Simulation summary

Calculations on a surface O atom (bonded to 2 Al, and to Hf of the adsorbate; level with the adsorbate-free surface's top heavy atom; one of 3 alike) beside the adsorbed product of the step O-H* + (O)2Hf(NEtMe)2* → (O)3Hf(NEtMe)* + HNEtMe (earlier: Hf(NEtMe)4 binds at O-H and loses NEtMe as HNEtMe, then the grafted group loses NEtMe as HNEtMe to another O-H) on hydroxyl-covered (0001) face of alpha-Al$_{2}$O$_{3}$ bearing 15.3 bridged OH groups per square nanometre (θ = 0.73 nm⁻²) with r2SCAN+rVV10 (remark: the product may have lower forms) yield a shortest O-Al bond distance of 1.80 Å, a maximum O–Al bond length of 1.92 Å and a surface–adsorbate O–Hf bond length of 1.93 Å.